Simulation summary

According to rSCAN, orthorhombic TiTaWMo (Pmmm) has a DOS near E_F (about ±0.2 eV) of 1.236 states/eV per atom and an average Fermi velocity of 4.816 10⁵ m/s. According to PBEsol, orthorhombic HfTi2Cu2NiAl3 (Amm2) (remark: without LO-TO splitting) has a highest-frequency Γ mode without LO–TO splitting of 390 cm^-1. According to r2SCAN+D3(BJ), Au2CuPS4 (I-4) has a conduction-band effective mass of 0.15 m_0. According to r2SCAN+rVV10, Nb2Ti3Mn (R-3m) has a mean atomic volume of 16 Å³ per atom. At the r2SCAN+rVV10 level, ZrNb2Pd3Zn6 (Imm2) shows a DOS near E_F (about ±0.4 eV) of 0.350 states/eV per atom. At the HSE06 level, cubic OsPdAs (F-43m) shows a minimum optical phonon frequency ω_min at the Γ point (imaginary modes negative) of 202.3 cm^-1. At the r2SCAN level, HfTiN2S (I4mm) (-0.5% biaxial strain in the (001) plane) shows a strain energy per atom of 0.655 meV/atom and an average in-plane stress (tensile positive) of -1.133 GPa. According to r2SCAN, orthorhombic Zr5Ir (Cmmm) has a ρ_calc of 8.712 g/cc, a mean nearest-neighbour (NN) spacing of 2.919 angstrom, a lattice parameter a of 4.900 angstrom, a unit-cell parameter b of 10.32 angstrom, a c lattice constant of 4.889 angstrom and an average of the 8 shortest interatomic distances from the Zr site of 3.007 angstrom. According to G0W0+BSE, tetragonal SrBrI (P4/nmm) has a refractive index at λ = 589 nm from the Bethe–Salpeter equation of 2.054. At the HSE06 level, tetragonal AlNbO4 (I-4m2) shows a formation energy of -2.9 eV/atom. At the HSE06 level, triclinic ordered CsGaBr0.5Cl2.5 (P1) (biaxially strained by +2% in the (001) plane) shows a calculated smallest valence-to-conduction band gap at the same k-point of 4.768 eV. According to r2SCAN, tetragonal Ag2HgSnS4 (I-42m) (+1% [001] uniaxial strain, lateral dimensions fixed) has a minimum optical phonon frequency ω_min at the Γ point (imaginary modes negative) of 25.17 cm^-1. At the BEEF-vdW level, cubic V3In (Pm-3n) (remark: doubtful: the cell is unstable against strain in DFT) shows a second-order elastic constant C11 of 181.4 GPa, a second-order elastic constant C12 of 135.8 GPa and a second-order elastic constant C44 of -26.55 GPa. At the PBEsol level, orthorhombic V5In (Cmmm) shows a DOS near E_F (about ±0.2 eV) of 0.810 states/eV per atom, a Drude plasma energy ħω_p averaged over directions of 3.331 eV and a direction-averaged resistivity scaling figure of merit (ρ_0λ) of 13.14 10⁻¹⁶ Ω m². At the r2SCAN level, tetragonal ordered Cd0.25Hg0.75Te (I-42m) (pressure: 3 GPa) shows a mean atomic volume of 33 Å³ per atom. At the LDA level, hexagonal Al2C (P6_3/mmc) (remark: without LO-TO splitting) shows a highest-frequency Γ mode without LO–TO splitting of 669 cm^-1. At the SCAN+rVV10 level, trigonal ordered Mg1.5Zn0.5SiO4 (P-3m1) (remark: doubtful) shows a hole effective mass (harmonic mean over directions) of 1.942 m_0. According to BEEF-vdW, orthorhombic ordered SrSe0.8Te0.2 (Immm) (+2.4% strain applied along the [001] axis) has a mean atomic volume of 34 Å³ per atom. According to r2SCAN, monoclinic ordered Cs1.5K0.5AuAs0.5P0.5 (Pm) (biaxially strained by -2% in the (001) plane) (remark: doubtful) has an ε(0) of 12. According to vdW-DF2, hexagonal MnPd5 (P-62m) (+6.75% [1-100]/[11-20] shear strain) (remark: not the ground state) has a magnetic moment per atom of 0.8 Bohr magnetons per atom. According to AK13, monoclinic Na2ScPS4 (P2/m) has a calculated smallest valence-to-conduction band gap at the same k-point of 1.984 eV. At the HISS level, orthorhombic Ca3VO4 (Cmmm) (remark: not the ground state) shows a Γ-point frequency of the computational cell's topmost phonon branch of 535.7 cm^-1 and a maximum site-projected spin moment of 2.515 Bohr magnetons. At the r2SCAN level, Fe4HfSi3 (P4/mmm) (-1% biaxial strain in the (001) plane) shows an ε_⊥ (normal to the (001) plane) of 0.756 %. At the PBEsol level, Ra2ErMoO6 (Fm-3m) shows a magnetic moment per atom of 0.2 Bohr magnetons per atom.